Computed values

Task: estimate the ωB97M-V/C-PCM//B3LYP-D4 with no outer waters result for the aqueous equilibrium [Ag(C3H4N2)(H2O)2]⁺ + C3H4N2 ⇌ [Ag(C3H4N2)2]⁺ + 2 H2O (ligand, in any protonation state: imidazole) (remark: the same calculation in ωB97M-V/SMD missed its lab check).
Answer: log₁₀ K<sub>bind</sub> (25 °C) 7.3

Task: estimate the rev-vdW-DF2 result for HCOO on Cp-precovered Mo(321) (2.4 Cp/nm²) (in-plane cell area 1.67 nm²) (remark: this method missed its lab check on clean surfaces; the layer has a lower arrangement that the search missed).
Answer: ΔE<sub>f</sub> (vs. H<sub>2</sub>O(g), CH<sub>4</sub>(g), H<sub>2</sub>(g)) -0.28 eV

Task: estimate the DD-PBE0 on HSE06 geometries result for a Cr dopant on a Si site in zincblende SiGe (an ordered alloy, charge 0, spin 1, about Td symmetry, nucleus: Ge with 4 Si at 2.40 Å, 6.05 Å from the atom with the most spin, mean of 12 alike) (remark: may be spin-contaminated; the isotropic part lacks core polarization).
Answer: a<sub>iso</sub>(⁷³Ge) 1.12 MHz and b(⁷³Ge) (hyperfine tensor with A∥ = a + 2b) 0.44 MHz

Task: estimate the rev-vdW-DF2//r²SCAN+rVV10 result for the etch step (*O)2SiF2 + HF(g) + H2O(g) → (*O)SiF3 + *OH + H2O(g) (HF breaking the Si-O back bond, with H2O as the proton's relay; once the site has reacted with 1 HF) on hydroxylated α-quartz SiO<sub>2</sub>(10-10) with 7.6 vicinal silanols nm⁻² (simulation cell of 1.31 nm²) (remark: not checked against measurements).
Answer: E<sub>coads</sub> (both molecules before reaction, negative when bound) -1.26 eV, reaction energy from separated reactants to separated products -0.31 eV, ΔE on going from isolated reactants to isolated products at the preferred site among those tested -0.56 eV and reaction energy ΔE<sub>r</sub> (free reactants to adsorbed products, desorption excluded) -0.26 eV

Q: What does r²SCAN with semicore states give for a Zn atom (bonded to 4 O at 1.99 to 2.04 Å) in non-crystalline In-Zn oxide of metal composition In:Zn = 1:5 (pristine structure from quench run 6) (remark: such values missed their lab check; a learned potential made the glass)?
A: The ⁶⁷Zn quadrupole coupling constant (C_Q) is -14.1 MHz.

Task: estimate the LAK on r²SCAN geometries result for an In atom (neighbours O at 2.02, 2.15, 2.15, 2.23 and 2.37 Å; nearest metal Zn at 2.96 Å; 2.27 Å from the defect) at an O vacancy with one H 3.5 Å away (charge 0; as H on metal; the missing O was bonded to 1 In, 1 Ga and 2 Zn; the metals nearest to the vacant site are In at 1.7 Å, In at 2.2 Å, In at 2.3 Å, Zn at 2.9 Å and Ga at 3.4 Å) in amorphous oxide with a metal composition of In:Ga:Zn = 4:2:3 (remark: not checked against measurements; a learned potential made the glass; the isotropic part lacks core polarization; this form is never the stable one in HSE06).
Answer: isotropic hyperfine constant A<sub>iso</sub> of ¹¹⁵In 469 MHz, A<sub>min</sub>(¹¹⁵In) (hyperfine principal value of smallest magnitude) 430 MHz, ¹¹⁵In hyperfine interaction along the principal axis of second-strongest coupling 431 MHz and principal value of A(¹¹⁵In) with the largest magnitude 545 MHz

Task: estimate the r2SCAN result for Cl substituted on the Ni sublattice at the Si-terminated NiSi<sub>2</sub>(111) ‖ Si-terminated 3C-SiC(111) coincidence interface (solute coverage 1 atom per 1.13 nm², 9:13 coincidence cell, 13.9° rotation, SiC strained 2.9% and 2.9%) (remark: this method missed its lab check; an idealized interface, with no sites tried inside the SiC; the conductor would break within itself first).
Answer: Rice-Wang change in work of separation per solute atom, solute on the NiSi<sub>2</sub> fracture surface (negative if embrittling) -2.87 eV and areal change in work of separation caused by the solute (negative if embrittling), solute on the NiSi<sub>2</sub> fracture surface -0.41 J m-2

Task: estimate the PBEsol result for NbSi2 [P6222] (C40 structure, in shear on (11-20) along [0001], other stresses relaxed).
Answer: Cauchy shear stress at 19.9% shear strain 22.2 GPa

Task: estimate the optB88-vdW//rev-vdW-DF2 result for CH<sub>4</sub> on Al/Co-terminated CoAl(110) with 7.7 preadsorbed CH<sub>3</sub> per nm² (in-plane cell area 0.91 nm²) (remark: the same calculation in rev-vdW-DF2 missed its lab check on clean surfaces).
Answer: adsorption energy ΔE<sub>ads</sub> (exothermic negative) -0.19 eV and coverage-induced change in adsorption energy from the clean surface (positive if weaker) -0.04 eV

Task: estimate the HSE06 result for N on O's site with added F near the interface of amorphous SiO2 on amorphous InGaZnO4 (6.5 Å into the amorphous InGaZnO4 from interface 1) (remark: one site in one model).
Answer: net spin moment of the cell at charge +3 1 μ_B and largest Hirshfeld-projected spin on any one atom, an N atom, charge state +3 0.55 μ_B

Task: estimate the B3LYP-D4/C-PCM result for the first transition state in the aqueous cleavage of the Si-N bond of Si(NH2)(OH)2-NH2 (a cluster model of silicon nitride) by HF with HCl (3 further explicit waters, etchant at 1 mol/L, its parts already together, associative path; at this point: Si-F forms and H transfer).
Answer: distance between the central Si and the leaving N 1.864 Å, magnitude of the imaginary frequency ν‡ 216 1/cm, internuclear distance of the nascent Si–F bond 2.249 Å and ∠(forming bond, bond to LG) 176 degrees

Q: What does r2SCAN give for interstitial Pd in cubic perovskite SrTiO<sub>3</sub>?
A: The nearest-neighbour Pd–O distance, charge state +1 is 2.13 Å and the nearest-neighbour Pd–O distance, charge state 0 is 2.05 Å.

Q: What does rev-vdW-DF2 with spin-orbit coupling give for parallel-stacked bilayer MoSi<sub>2</sub>N<sub>4</sub> (AbBcBbA BcCaCcB) (1 GPa out-of-plane compression, bottom-to-top site notation, anions capitalized) (remark: not checked against measurements)?
A: The valence band maximum at the Γ point with respect to the top-surface vacuum level is -5.375 eV, the fraction of the VBM probability density in layer 1 from the bottom is 93 %, the fraction of the VBM probability density in layer 2 from the bottom is 7 %, the E<sub>CBM</sub>(K) − E<sub>vac</sub> (top side) is -3.827 eV, the share of the CBM partial charge density in layer 1 from the bottom is 0.00 % and the share of the CBM partial charge density in layer 2 from the bottom is 100 %.

Q: What does DD-r²SCAN give for interstitial C in monoclinic ZrO<sub>2</sub> (total magnetic moment 0 μB for q = +2 and 1 μB for q = +1) (remark: one charge is never the lowest (negative U); such values missed their lab check)?
A: The vertical emission energy for recombination of a conduction band electron with the defect in charge state +2 is 0.70 eV and the vertical absorption energy for exciting an electron from the defect at charge +1 to the conduction band is 3.70 eV.

Task: estimate the RPBE//rev-vdW-DF2 result for HCOOH on Cp-precovered Rh(111) (1.3 Cp/nm²) (in-plane cell area 1.57 nm²) (remark: the same calculation in rev-vdW-DF2 missed its lab check on clean surfaces; an adsorbed state may be short-lived; the clean surface's cell may differ in width).
Answer: coverage-induced change in adsorption energy from the clean surface (positive if weaker) 0.06 eV

Q: What does r²SCAN molecular dynamics give for the recoil ejection of HfCl4 from the surface of HCl-modified a-HfO<sub>2</sub> (7.5 HCl per nm² added to the bare surface) (single trajectory, E<sub>recoil</sub> = 4.046 eV, whole-group kick of HfCl<sub>4</sub> (shared ligands counted) outward along the normal, 2 Hf-Cl + 2 Cl-Hf anchoring bonds, Hf depth 2.09 Å below the highest atom, 1.19 nm² cell at 0 K) (remark: may be off, as the trajectory didn't conserve energy well; a learned potential made the glass)?
A: The height gain of the HfCl<sub>4</sub> after 514.3 fs is 3.50 Å, the height gain of the HfCl<sub>4</sub> after 625.3 fs is 4.00 Å and the height gain of the HfCl<sub>4</sub> after 737.8 fs is 4.51 Å.

Q: What does LAK with a full core hole on r²SCAN geometries give for an O atom (neighbours Zn at 1.98 Å (which has 4 O), Zn at 1.99 Å (5 O), In at 2.12 Å (6 O), In at 2.26 Å (5 O)) in amorphous oxide with a metal composition of In:Ga:Zn = 3:1:2 (melt-quench model no. 6, without defects, 1 eV smearing, energy calibration from the experimental ZnO peak position) (remark: such values missed their lab check; a learned potential made the glass)?
A: The O K-edge onset energy (σ = 0.25 Mb) is 531.84 eV, the centroid energy of the O K-edge absorption spectrum between 528 and 548 eV is 538.31 eV, the O K-edge XAS peak position (1st of 3 peaks) is 535.2 eV, the E<sub>peak</sub> (O K-edge XAS, 2nd of 3 peaks) is 537.6 eV and the O K-edge photoabsorption peak location (no. 3 of 3) is 543.5 eV.

Q: What does HSE06-D3(BJ)//r²SCAN+rVV10 give for the reaction C3H8(g) → CH(CH3)2* + H* (dissociative adsorption; CH(CH3)2 goes to the In atom and H to the N atom) at two bonded surface atoms (bare In and bare N) on clean InN(10-10) (1.61 nm² cell) (remark: not checked against measurements)?
A: The adsorption energy of the reactant before it reacts (negative values mean binding) is -0.57 eV and the overall reaction energy, from the separated reactants to the product is -1.84 eV.

Task: estimate the r²SCAN+rVV10//rev-vdW-DF2 result for the elementary step SiH<sub>3</sub>CH<sub>3</sub>* → SiH<sub>2</sub>CH<sub>3</sub>* + H* on the Si termination of tetragonal MoSi<sub>2</sub>(112) at 12.1 nm⁻² O precoverage (in-plane cell area 1.24 nm²) (remark: the same calculation in rev-vdW-DF2 missed its lab check on clean surfaces' barriers; the layer has a lower arrangement that the search missed; the surface itself rearranges; may include a further rebuilding of the surface; it binds differently on the clean surface).
Answer: coverage-induced shift of the transition-state energy from its clean-surface value, both relative to the gas phase 0.85 eV

Q: What does LDA give for B1 CaO with 2 substitutional Ba on the Ca sublattice per 16-formula-unit supercell (one quasi-random cell, stress-free, space group Fmmm, pseudocubic axes a ≤ b ≤ c, single domain at 0 K and fixed strain) (remark: not checked against measurements)?
A: The relative permittivity ε<sub>r</sub> in the c direction from the D–E chord between ±1 MV/cm is 28.4, the polarization change ΔP along c under an applied field of 1 MV/cm is 2.42 μC cm⁻² and the stored energy density U under an electric field of 1 MV/cm along c is 1.21 J/cm³.

Q: What does rev-vdW-DF2//r²SCAN+rVV10 give for the reaction AlCl3(PMe3)* + PMe3(g) → AlCl3(PMe3)2* at a top Al atom (originally bonded to 3 O) on clean a-Al<sub>2</sub>O<sub>3</sub> (surface area of 1.11 nm² per cell) (remark: not checked against measurements; a state may be metastable; crowded by its periodic images; one patch of a glass that a learned potential made)?
A: The ΔE<sub>uptake</sub> of the ligand is -0.30 eV.

Task: estimate the r²SCAN molecular dynamics result for one impact of a neutral 25 eV Br atom on bare Si(100), with buckled dimers (p(2×2)) (incident along the normal, aimed at a point 0.1 Å from the highest Si atom, on a line that passes 0.10 Å from Si at the top and 1.82 Å from Si 1.4 Å below the top, slab at 0 K, depths below the host's highest atom, negative above it) (remark: one trajectory, not a mean).
Answer: distance from the projectile to the nearest atom at 1.1 fs 3.97 Å, distance from the projectile to the nearest atom at 9.1 fs 3.34 Å, distance from the projectile to the nearest atom at 17 fs 2.70 Å, distance from the projectile to the nearest atom at 24.7 fs 2.05 Å, distance from the projectile to the nearest atom at 33 fs 1.60 Å and distance from the projectile to the nearest atom at 48 fs 2.54 Å

Task: estimate the PBEsol result for Sn_3 adsorbed on C54-phase TiSi<sub>2</sub>(001), clean surface (unreacted adsorbed state) (remark: the same calculation in r2SCAN+rVV10 missed its lab check; rests on an intact structure that is metastable against reacting with the surface; the thin slab distorts; the surface is metastable, as it has a lower form).
Answer: relative energy of the upright or heaped isomer with respect to the flat-lying isomer 2.33 eV

Q: What does r²SCAN molecular dynamics give for one impact of a neutral 15 eV Ar atom on structurally rearranged model of a-Si<sub>3</sub>N<sub>4</sub> with F and NH species (θ<sub>i</sub> = 0°, b = 1.77 Å from H at +0.7 Å and 1.30 Å from N at 0 Å relative to the top, T<sub>slab</sub> = 0 K, depth positive below the host's top atom and negative above) (remark: one trajectory, not a mean; a learned potential made the glass)?
A: The distance from the projectile to the nearest atom at 1.3 fs is 3.05 Å, the distance from the projectile to the nearest atom at 8.8 fs is 2.56 Å, the distance from the projectile to the nearest atom at 16.3 fs is 2.21 Å, the distance from the projectile to the nearest atom at 25.3 fs is 1.99 Å, the distance from the projectile to the nearest atom at 35.8 fs is 2.08 Å and the distance from the projectile to the nearest atom at 40.3 fs is 2.03 Å.